* V2Ti4MoN7 (R3m): SevenNet-l3i5 (machine-learned potential) lowest ω_opt(Γ) (< 0 if imaginary) -45.10 1/cm
* CdHgSe2 (P3m1): Stillinger-Weber (force field) lowest ω_opt(Γ) (< 0 if imaginary) 58.80 1/cm